Lu₂Mo₃O₁₂ (No. 113) by r2SCAN meta-GGA → mean Bader charge (Lu) 2.32 e, mean Bader charge (Mo) 2.76 e, mean Bader charge (O) -1.08 e
Sr₈P₅Te (No. 82) by r2SCAN+rVV10 → mean Bader charge (Sr) 1.39 e, mean Bader charge (P) -1.94 e, mean Bader charge (Te) -1.47 e
TaFe4Cu (F-43m) by r2SCAN meta-GGA → mean Bader charge (Ta) 1.10 e, mean Bader charge (Fe) -0.23 e, mean Bader charge (Cu) -0.17 e
Ti₃V₂Sb(PO₄)₆ (No. 146) by r2SCAN+U → mean Bader charge (Ti) 2.38 e, mean Bader charge (V) 1.63 e, mean Bader charge (Sb) 2.14 e, mean Bader charge (P) 3.90 e, mean Bader charge (O) -1.50 e
Gd4Zn3Si5 (Pmm2) by r2SCAN meta-GGA → mean Bader charge (Gd) 1.50 e, mean Bader charge (Zn) -0.48 e, mean Bader charge (Si) -0.91 e
CaB₄ (No. 127) by r2SCAN meta-GGA → mean Bader charge (Ca) 1.45 e, mean Bader charge (B) -0.36 e
Ce₂SnBr₈ (No. 12) by r2SCAN+rVV10 → mean Bader charge (Ce) 1.97 e, mean Bader charge (Sn) 1.20 e, mean Bader charge (Br) -0.64 e
layered double perovskite La₂CuSnO₆ by r2SCAN+U → mean Bader charge (La) 2.16 e, mean Bader charge (Cu) 1.15 e, mean Bader charge (Sn) 2.55 e, mean Bader charge (O) -1.34 e